Calculated properties

According to vdW-DF-C09, Pb5SSe2Te2 (R3m, rhombohedral) (remark: doubtful) has a harmonic mean of the directional hole effective masses of 0.111 m0.

According to DFT (PBEsol), Pb6SeTe5 (P-3m1, trigonal) (remark: doubtful) has a harmonic mean of the directional hole effective masses of 0.101 m0.

At the DFT (PBEsol) level, Na2GeS3 (Cmc2_1, orthorhombic) shows a harmonic mean of the directional hole effective masses of 1.317 m0.

According to DFT-LDA, B1 SrSe has a harmonic mean of the directional hole effective masses of 0.378 m0.

According to WC, Mg2Hg2ZnTe5 (Cm) has a harmonic mean of the directional hole effective masses of 0.164 m0.

According to vdW-DF-cx, an ultrathin sheet of CdCl2 (R-3m, rhombohedral) (1L nanosheet) has a harmonic mean of the directional hole effective masses of 1.098 m0.

According to rev-vdW-DF2, Sn2Ge2SSe3 (Pm, monoclinic) has a harmonic mean of the directional hole effective masses of 0.416 m0.

At the rev-vdW-DF2 level, Ge4SSeTe2 (P2_1/m, monoclinic) shows a harmonic mean of the directional hole effective masses of 0.144 m0.